Calculated properties

Within B3LYP-D4/C-PCM with no outer waters, [Hf(C2H6O7P2)(H2O)6]²⁺(aq) (square antiprismatic, singlet, ligand bound by 2 phosphoryl O, protonated at alcohol O and phosphoryl O ×2; ligand, in any protonation state: 1-hydroxyethane-1,1-diphosphonate) is found to have a highest harmonic wavenumber of 3815 cm-1.

Within B3LYP-D4/C-PCM with no outer waters, Fe(C6H4N3)(H2O)5⁺ (aq) (octahedral, quintet, ligand bound by 1 ring N; ligand, in any protonation state: benzotriazole) is found to have a highest harmonic wavenumber of 3832 cm-1.

Fe(C4H4O5)(H2O)4⁺ (aq) (octahedral, sextet, ligand bound by 1 alcohol O and 1 carboxyl O, protonated at carboxyl O; ligand, in any protonation state: L-malate) was studied in B3LYP-D4/C-PCM with no outer waters, where its highest harmonic wavenumber equals 3817 cm-1.

the aqueous [VCl2(H2O)4] complex (octahedral, quartet) was studied in B3LYP-D4/C-PCM with no outer waters, where its highest harmonic wavenumber equals 3824 cm-1.

Within B3LYP-D4/C-PCM with no outer waters, aqueous [Pb(C2H3O2)(H2O)3]⁺ (roughly square pyramidal, singlet, ligand bound by 2 carboxyl O; ligand, in any protonation state: acetate) is found to have a highest harmonic wavenumber of 3831 cm-1.

Within B3LYP-D4/C-PCM with no outer waters, ZnCl(H2O)5⁺ (aq) (octahedral, singlet) is found to have a highest harmonic wavenumber of 3830 cm-1.

Within B3LYP-D4/C-PCM with no outer waters, the aqueous [ZrF(OH)3(H2O)2] complex (distorted octahedral, singlet) is found to have a highest harmonic wavenumber of 3844 cm-1.

Within B3LYP-D4/C-PCM with no outer waters, aqueous [In(C4H3O4)(OH)(H2O)4]⁺ (octahedral, singlet, ligand bound by 1 carboxyl O, protonated at carboxyl O; ligand, in any protonation state: maleate) is found to have a highest harmonic wavenumber of 3808 cm-1.

[Zr(OH)6]2- (solvent: water) (octahedral, singlet) was studied in B3LYP-D4/C-PCM with no outer waters, where its highest harmonic wavenumber equals 3831 cm-1.

Within B3LYP-D4/C-PCM with no outer waters, [In(C3H3O4)(H2O)5]²⁺(aq) (octahedral, singlet, ligand bound by 1 carboxyl O, protonated at carboxyl O; ligand, in any protonation state: malonate) is found to have a highest harmonic wavenumber of 3797 cm-1.

the aqueous [FeCl3(H2O)2]⁻ ion (trigonal bipyramidal, quintet) was studied in B3LYP-D4/C-PCM with no outer waters, where its highest harmonic wavenumber equals 3815 cm-1.

[Au(C2H4O2)(OH)(H2O)2]²⁺(aq) (square planar, singlet, ligand bound by 1 carboxyl O, protonated at carboxyl O; ligand, in any protonation state: acetate) was studied in B3LYP-D4/C-PCM with no outer waters, where its highest harmonic wavenumber equals 3718 cm-1.